Compound  Space group  System  measured  Theory  Remark  Theoretical energy band gap [eV]
monoclinic RbKSe$_5$(010) surface  Cm  thickness t = 16.8 Å  -  HISS  -  2.04
monoclinic CaSe$_2$O$_5$(001) surface  C2/c  thickness t = 5.4 Å  -  HISS  -  5.90
hexagonal Zr$_6$PdTe$_2$(10$\bar{1}$0) surface  P$\bar{6}$2m  thickness t = 20.0 Å  -  HISS  -  0.00
MoVPt2Se8  P2  sheet, 1 layer  -  rVV10  doubtful: the gap is so narrow that the bands may be crossed or inverted  0.05
monoclinic YMo$_2$W$_2$Cu$_3$O$_{12}$  C2/m  -  -  HSE03  -  0.00
CaMgP  I4/mmm  (100) surface, 6.1 Å film  -  HSE06  -  0.00
rhombohedral Cs$_4$MgP$_2$  R$\bar{3}$m  -  -  evGW0@r²SCAN  -  1.58
AgSn5  Cmmm  (010) surface, 22.0 Å film  -  MS-B86bl  -  0.00
tetragonal Rh$_3$PtAl$_4$(110) surface  P4/mmm  thickness t = 4.1 Å  -  HSE06  -  0.00
rhombohedral AgBr$_3$(10$\bar{1}$0) surface  R$\bar{3}$m  thickness t = 12.1 Å  -  HSE06  -  1.03
Cs2Cd2OSe2  C2/m  (010) surface, 10.8 Å film  -  LDA  -  1.52
2H-AlP(11$\bar{2}$0) surface  -  thickness t = 15.4 Å  bulk AlP (F-43m): band gap 2.45 eV (300 K, indirect)  revTPSS  -  1.93
cubic AgSnSb(110) surface  F$\bar{4}$3m  thickness t = 9.5 Å  -  HSE06  -  0.00
hexagonal BaAlGa$_3$O$_7$  P6$_3$  -  -  HSE06  -  5.22
CdZn4Te5  I-4  (100) surface, 9.7 Å film  -  HSE06  -  2.14
Cs2SiH2F4  C2/m  (010) surface, 5.9 Å film  -  N12-SX  -  5.06